DFT-PBEsol predicts that the (10-10) surface of Ta4Nb5 (P-3m1) (16.1 Å film) has a surface energy of 2.74 J/m2.
DFT-r2SCAN gives the (100) surface of LaPtBN (P4/nmm) (3.8 Å film) a surface energy of 1.43 J/m2.